Simulation summary

## (2×2)-O_hcp/Ru(0001) at θ_O = 0.25, Cl atom (bonded to Si) of intact adsorbed SiH2Cl2, adsorbed at a surface density of 0.99 × 10¹⁴ per cm²
PBEsol ΔSCF on r²SCAN+rVV10 geometries results
remark: its lab check passed, but had no case like this; at best metastable, as a reacted form is lower; the hole is probably overscreened in this small cell; a charge-transfer final state, so the main line may lie higher
core-level Cl 2p3/2 binding energy (from the Fermi level, calibrated to one measured line): 200.00 eV